Calculated properties

| formula | symmetry | experiment | theory | result |
|---|---|---|---|---|
| Li6Ge2O7 | P2_1/c, no. 14 | - | r2SCAN | E_f -2.14 eV/atom |
| K2TlCu2Cl6 | P-1, no. 2 | - | r2SCAN+rVV10 | mean atomic volume 27.2 Å³ per atom |
| BaPtBi2 | Cmcm, no. 63 | - | r2SCAN+rVV10 | DOS at EF 0.35 per eV per atom |
| La2CoAgN | P4/mmm | - | r2SCAN | average spin moment per Co atom including induced moments 1.19 Bohr magnetons |
| Ir7Si | Fm-3m, no. 225 | - | r2SCAN | Bader partial charge averaged over Ir sites -0.15 e; Bader partial charge averaged over Si sites 1.05 e |
| Sc3Zr | P21/m | - | r2SCAN | Zr magnetic moment 0.06 Bohr magnetons |
| Y7Ir2Te2 | Imm2, no. 44 | - | r2SCAN | K0 68 GPa |
| Sr2NiZn2 | C2/m, no. 12 | - | r2SCAN | dNN(Ni–Zn) 2.41 Å; dNN(Sr–Zn) 3.13 Å |
| Bi2TaO5F | Pca2_1, no. 29 | - | r2SCAN shifted to the HSE06 gap+SOC | energy at which direct absorption first reaches 1 per micrometre 4.11 eV; calculated absorption edge offset above Eg 0.72 eV; energy at which direct absorption first reaches 10 per micrometre 4.72 eV; α_dir(589 nm) 0.00 per μm; ideal PCE at 0.5 μm absorber thickness (direct transitions only) 0.1 % |
| NaI2 | C2/c, no. 15 | - | r2SCAN+rVV10 | calculated band gap 0.00 eV |
| LaGaSe2 | C2, no. 5 | - | r2SCAN+rVV10 shifted to the HSE06 gap | calculated absorption edge offset above Eg 1.15 eV; energy at which direct absorption first reaches 10 per micrometre 1.82 eV; α_dir(589 nm) 20 per μm; ideal PCE at 0.5 μm absorber thickness (direct transitions only) 4.4 % |
| MnCoIr2 | I-4m2, no. 119 | - | r2SCAN | E_f -0.13 eV/atom |
| IrF4 | Fdd2 | - | r2SCAN shifted to the HSE06 gap | calculated absorption edge offset above Eg 0.11 eV; energy at which direct absorption first reaches 10 per micrometre 1.93 eV; α_dir(589 nm) 37 per μm; ideal PCE at 0.5 μm absorber thickness (direct transitions only) 19.9 % |
| ZrPdPtAl | F-43m, no. 216 | - | r2SCAN | wavelength of the dip in reflectivity 440 nm; dip reflectivity R_dip 28 % |
| CrV6Sb3O24 | R3, no. 146 | - | r2SCAN+U shifted to the HSE06 gap | n(0) 1.93; optical dielectric constant 3.73; 589 nm refractive index 1.99; long-wavelength refractive-index anisotropy 0.009; birefringence Δn at 589 nm 0.010; νd 21 |
| Ba3GaSb3 | Cmce, no. 64 | Ba3GaSb3 (orthorhombic, Pnma): density 5.28 g/cm³ (calculated from X-ray cell) | r2SCAN+rVV10 | energy above the convex hull 0.0 meV/atom; energy of cohesion 3.71 eV/atom; crystal density 5.25 g/cm³; SOC-corrected formation energy -1.124 eV/atom |